{"formula": "B20 PtAl", "sg": "P2₁3", "case": "Mn_Pt defect, 3.12% Mn", "xc": "PBEsol+DMFT", "largest long-lived d-shell local moment in the paramagnetic state [Bohr magnetons]": 3.650, "largest unscreened (instantaneous) d-shell local moment [Bohr magnetons]": 3.788}
{"formula": "Sc3Pd2In3", "sg": "P-62m", "xc": "PBEsol+DMFT", "largest long-lived d-shell local moment in the paramagnetic state [Bohr magnetons]": 0.000, "largest unscreened (instantaneous) d-shell local moment [Bohr magnetons]": 0.750}
{"formula": "tetragonal ordered Hf₁.₅Zr₀.₅Rh", "sg": "P4mm", "case": "Ta_Hf defect (next to 5 Hf, 4 Rh and 4 Zr), 1 in 12", "xc": "PBEsol+DMFT", "largest long-lived d-shell local moment in the paramagnetic state [Bohr magnetons]": 0.088, "largest unscreened (instantaneous) d-shell local moment [Bohr magnetons]": 1.229}
{"formula": "monoclinic NbAs₂", "sg": "C2/m", "case": "Cr_Nb defect, 16.7% Cr", "xc": "PBEsol+DMFT", "largest long-lived d-shell local moment in the paramagnetic state [Bohr magnetons]": 0.932, "largest unscreened (instantaneous) d-shell local moment [Bohr magnetons]": 2.265}